Simulation summary

At the DFT-LDA level, HgAlGaSe2 in C2/m (remark: doubtful) shows a mean electron mass of 0.23 m_e.
According to rev-vdW-DF2, ordered PbSnTe1.5Se0.5 in Cm has a mean electron mass of 0.19 m_e.
According to r2SCAN+D3(BJ), HfTeSCl2 in Cm has a mean electron mass of 0.46 m_e.
According to HSE, In3AlGa2As3Sb3 in P31m has a mean electron mass of 0.05 m_e.
At the GGA-PBEsol level, wolframite-type InVO4 in P2/c shows a mean electron mass of 2.44 m_e.
According to r2SCAN+D3(BJ), CaOCl in C2/m (remark: doubtful) has a mean electron mass of 1.29 m_e.
At the GGA-PBEsol level, ordered Li3Ta0.5Nb0.5O4 in Pm (remark: doubtful) shows a mean electron mass of 1.20 m_e.
According to rVV10, LiH2N in C2/c has a mean electron mass of 0.52 m_e.
At the r²SCAN level, copper(II) tantalate in P-1 (remark: not the ground state; doubtful) shows a mean electron mass of 2.44 m_e.
According to r²SCAN, Li2MgZrSe4 in P2/m has a mean electron mass of 0.44 m_e.
According to TM, HfTi2SiO8 in Imm2 has a mean electron mass of 1.65 m_e.
According to GGA-PBEsol, BeSiSb2 in I-42d has a mean electron mass of 0.29 m_e.
According to r²SCAN, Ca2CuAgTe2F2 in P-4m2 has a mean electron mass of 0.26 m_e.
According to DFT-LDA, ZrSnS4 in P2_1/m has a mean electron mass of 0.62 m_e.
At the vdW-DF3-opt1 level, ordered ZnS0.25Se0.5Te0.25 in Amm2 shows a mean electron mass of 0.09 m_e.
According to DFT-LDA, a 2D sheet of PbZnTe2 in P3m1 (1-layer) has a mean electron mass of 0.11 m_e.